Sc3Co2Ge2Si (space group Cmcm) by GGA-PBE => a-axis lattice constant 4.027 Å, cell length b 9.830 Å, c 13.24 Å
Ga2AlN2Sb (space group Imm2) by PET-MAD-S 1.6 (machine-learned potential) (remark: doubtful: it relaxed to a cell whose proportions differ from the given one's by over 8%) => softest optical mode frequency at q = 0 (negative if unstable) 50.04 cm-1
CdZnO2 (space group P3m1), +1% biaxial strain in the (0001) plane by GGA-PBE => energy relative to the unstrained structure 1.125 meV/atom, average in-plane normal stress (+ tensile, − compressive) 1.338 GPa
TaW2ReS8 (space group P-6m2) by GGA-PBE => total magnetic moment per atom 0.05 μ_B/atom
hexagonal close-packed Ru by PBEsol+SOC => density of electronic states g(E) within roughly 0.2 eV on either side of the Fermi level 0.775 states/eV per atom, average Fermi velocity 6.959 10⁵ m/s
Ge2Si (space group C2/m) by GGA-PBEsol => formation energy from the elements 0.01 eV per atom
ScInN2 (space group R-3m) by GGA-PBEsol => a-axis lattice constant 3.246 Å, c 15.54 Å, ρ 6.597 g cm⁻³, average nearest-neighbour interatomic distance 2.260 Å, distance from indium to the closest atom in its first coordination shell 2.317 Å, maximum distance from In to its first-shell neighbors 2.317 Å
W2PtSi3 (space group Cm) by GGA-PBEsol => formation energy from the elements -0.20 eV per atom